Computed values

At the an independent-particle absorption spectrum (r2SCAN, shifted to HSE06's gap) level, Li8Sr3Ca3CuP3N12 [P2_1, #4] (gap: HSE06, wavelength: 589, thickness: 500) shows a computed blueshift of the optical absorption onset from the electronic band gap of 0.42 eV, an index of refraction n for 589 nm light of 2.20 and a birefringence at 589 nm of 0.099.
At the an independent-particle absorption spectrum (r2SCAN, shifted to HSE06's gap) level, Al15Ti8IrO40 [P1, #1] (gap: HSE06, wavelength: 589, thickness: 500) shows a computed blueshift of the optical absorption onset from the electronic band gap of 0.10 eV, an index of refraction n for 589 nm light of 2.03 and a birefringence at 589 nm of 0.149.